First-principles data

- fcc Al Σ3(112)[1-10] symmetrical tilt grain boundary with Si solute, substitutional at an Al site 0.5 Å from the GB plane, one solute per 0.78 nm²: r²SCAN (remark: this method missed its lab check) segregation energy ΔE_seg from a bulk Al substitutional site (negative if bound) -0.20 eV